Simulation summary

| Crystal | System | Theory | Remark | Lowest-energy removal cost among the sites examined, any ligands taken off the surface [eV] |
|---|---|---|---|---|
| initially bare amorphous InGaZnO4, after adsorbing 7.7 HBr per nm² | removal of one surface atom as InBr3(g), 1.16 nm² cell | RPBE//r2SCAN+rVV10 | not checked against measurements; a rebuilt layer, which a real surface needn't reach; an upper bound; one patch of a glass that a learned potential made | 0.63 |
| molybdenum (100) surface, bare before adsorption, with 20.2 × 10¹⁴ Cl atoms/cm² adsorbed | removal of one surface atom as MoCl4(g), lateral cell area of 0.79 nm² | rev-vdW-DF2//r2SCAN+rVV10 | not checked against measurements; a rebuilt layer, which a real surface needn't reach; an upper bound; its electronic state is in doubt; r2SCAN+rVV10's magnetism here may be an artefact | 1.44 |
| Si(100)-(2×1) surface with every dimer terminated by one H per atom, loaded with 2.5 HCl/nm² | removal of one surface atom as SiHCl2(g), lateral cell area of 1.18 nm² | rev-vdW-DF2//r2SCAN+rVV10 | not checked against measurements; a rebuilt layer, which a real surface needn't reach; an upper bound | 3.13 |
| platinum (111) surface, bare before adsorption, with 11.2 × 10¹⁴ I atoms/cm² adsorbed | removal of one surface atom as PtI4(g), lateral cell area of 0.80 nm² | rev-vdW-DF2//r2SCAN+rVV10 | not checked against measurements; a rebuilt layer, which a real surface needn't reach; an upper bound | 2.40 |
| aluminum (111) surface, bare before adsorption, with 14.5 × 10¹⁴ Cl atoms/cm² adsorbed | removal of one surface atom as AlCl(g), lateral cell area of 0.83 nm² | rev-vdW-DF2//r2SCAN+rVV10 | not checked against measurements; a rebuilt layer, which a real surface needn't reach; an upper bound | 2.24 |
| bromine-modified α-Al2O3(0001) (5.1 O/nm² of the bare surface replaced, each by 2 Br) | removal of one surface atom as AlBr3(g), lateral cell area of 1.37 nm² | RPBE//r2SCAN+rVV10 | not checked against measurements; a rebuilt layer, which a real surface needn't reach; an upper bound | -0.23 |
| 4H-SiC(0001), with one OH on each top Si atom, after replacing 6.1 OH per nm² by F | removal of one surface atom as CF4(g), 0.98 nm² cell | rev-vdW-DF2//r2SCAN+rVV10 | not checked against measurements; an upper bound; on the hexagonally stacked one of this polytype's two terraces; the starting surface has a lower form | 15.75 |
| copper (100) surface, bare before adsorption, with 15.8 × 10¹⁴ H atoms/cm² adsorbed | removal of one surface atom as CuH(g), lateral cell area of 1.01 nm² | RPBE//r2SCAN+rVV10 | not checked against measurements; a rebuilt layer, which a real surface needn't reach; an upper bound | 2.23 |